Simulation summary

Task: estimate the HSE06 result for Sb substituting for P (site 3 of 3) in In5AlP3As3 (P1) (1 in 6) (remark: doubtful: it includes the strain energy of another functional's geometry).
Answer: ΔE_sub 0.69 eV

Q: What does LDA give for the Mn_Zn defect in ZnTe (F-43m) (1 in 16) (remark: doubtful: it includes the strain energy of another functional's geometry)?
A: The ΔE_sub is 1.11 eV.

Q: What does HSE06 give for the As_Sn defect in SnPt2Si2 (P6_3/mmc) (1 in 8) (remark: doubtful: it includes the strain energy of another functional's geometry)?
A: The ΔE_sub is 0.92 eV.

Q: What does r2SCAN+SOC give for the Sr_Ca defect in Ga4Ca (I4/mmm) (1 in 9) (remark: doubtful: it includes the strain energy of another functional's geometry)?
A: The ΔE_sub is -0.25 eV.

Task: estimate the PBEsol result for the Hf_V defect (site 2 of 3) in V5Ba5O14 (P-3m1) (1 in 5) (remark: doubtful).
Answer: ΔE_sub -1.71 eV

Q: What does SevenNet-l3i5 (machine-learned potential) give for the Bi_Hf defect in cubic Hf3N4 (1 in 12)?
A: The ΔE_sub is 7.04 eV.

Q: What does r2SCAN+D3(BJ) give for the Se_Cl defect in SrH12O6Cl2 (P321) (1 in 4)?
A: The ΔE_sub is 3.19 eV.

Q: What does r²SCAN give for the Se_S defect in SnSr2O2S2 (C2/m) (1 in 8)?
A: The ΔE_sub is 0.26 eV.

Q: What does LDA give for the Bi_Si defect (site 1 of 4) in TiSi2C3 (Cm) (1 in 16) (remark: doubtful: it includes the strain energy of another functional's geometry)?
A: The ΔE_sub is 4.48 eV.

Task: estimate the MACE-MPA-0 (machine-learned potential) result for the Sb_Co defect in L12 Co3Ta (1 in 24).
Answer: ΔE_sub 1.56 eV

Q: What does PBEsol give for the Al_Ge defect in V2Ta2GeSi (P4mm) (1 in 4)?
A: The ΔE_sub is 0.83 eV.

Task: estimate the r²SCAN result for the Ag_Si defect in Si (Ia-3) (1 in 64) (remark: doubtful).
Answer: ΔE_sub 1.58 eV

Task: estimate the r2SCAN+rVV10 result for Pd substituting for Ru (next to 3 Al, 1 Co, 7 Cu and 3 Ru) in Ru2CoCu4Al (R3m) (1 in 8).
Answer: ΔE_sub -0.92 eV

Task: estimate the MACE-MPA-0 (machine-learned potential) result for the Al_In defect in Ga4In2As3Sb3 (P31m) (1 in 6).
Answer: ΔE_sub -0.18 eV

Q: What does LDA give for Se substituting for S (site 6 of 8) in CdZn7S8 (Pm) (1 in 16) (remark: doubtful: it includes the strain energy of another functional's geometry)?
A: The ΔE_sub is 0.57 eV.

Task: estimate the PBEsol result for the Te_Cu defect in 2H-AlCuO2 (P6_3/mmc) (1 in 8).
Answer: ΔE_sub 0.45 eV

Task: estimate the MACE-MPA-0 (machine-learned potential) result for the In_Mg defect in HfSc3Mg2 (P4/mmm) (1 in 8).
Answer: ΔE_sub -1.02 eV

Q: What does PET-OMat-S (machine-learned potential) give for Br substituting for Se (site 1 of 9) in Hf5Se9Te (P3m1) (1 in 27) (remark: doubtful: it includes the strain energy of another functional's geometry)?
A: The ΔE_sub is -0.07 eV.

Task: estimate the HSE06 result for the Na_Ti defect in ilmenite-type TiMgO3 (1 in 8).
Answer: ΔE_sub 11.73 eV

Q: What does r²SCAN give for the Bi_P defect (next to 3 Nb and 3 Ti) in Nb3TiC2P2 (P3m1) (1 in 8)?
A: The ΔE_sub is 3.50 eV.

Q: What does r²SCAN give for the Ca_Sr defect (site 1 of 2) in AuSrP (P-6m2) (1 in 12)?
A: The ΔE_sub is 0.22 eV.

Task: estimate the MS-B86bl result for the Sc_Zr defect in Al2GaZr (P4/mmm) (1 in 8).
Answer: ΔE_sub 0.02 eV

Task: estimate the HSE06 result for the In_Al defect (site 3 of 3) in SnAl4Ag3Ba2 (C222) (1 in 12).
Answer: ΔE_sub -0.29 eV

Q: What does PBEsol give for the Al_Ge defect in W2GeSi3 (P2_1/m) (1 in 4)?
A: The ΔE_sub is -0.47 eV.